DFT results

Task: estimate the DFT-PBEsol result for a H-for-O substitution (H_O) (site 1 of 3) in orthorhombic Sn3GeO8 (Immm, orthorhombic) (1 out of 16).
Answer: substitution energy 4.1 eV

Q: What does DFT-PBE give for the (10-10) trigonal Mg2ZnO3 surface (P-3m1, trigonal) (7.8 Å thick film)?
A: The ionization energy is 4.1 eV.

Task: estimate the AM05 result for the (010) surface of CoNiAlAs (Pmc21) (5.7 Å film).
Answer: theoretical band gap 0.0 eV

Task: estimate the PET-OMAD-S (machine-learned potential) result for the (10-10) trigonal AuCuGe2 surface (P-3m1, trigonal) (10.3 Å thick film).
Answer: surface energy 0.8 J/m2

Task: estimate the DFT-PBEsol result for a (110) film of CoAl (about 8 Å thick, with Fe for the outermost Al).
Answer: density of states within about 0.2 eV of the Fermi level 0.885 states/eV per atom, spin polarisation near the Fermi level -41.16 % and largest spin moment on one atom 2.825 μB

Q: What does DFT (LDA) give for a nanosheet of alpha-GeSe (Pnma, orthorhombic) (2 layers thick)?
A: The mean electron mass is 0.16 m_e.

Q: What does DFT-PBE give for the (11-20) trigonal MnFe2Co surface (P3m1, trigonal) (6.1 Å thick film) (remark: doubtful)?
A: The density of states within about 0.2 eV of the Fermi level is 2.053 states/eV per atom.

Task: estimate the HSE06@PBE result for the (11-20) surface of 2H-SiC (P63mc) (7.7 Å film, hydrogen-capped).
Answer: electron affinity 1.7 eV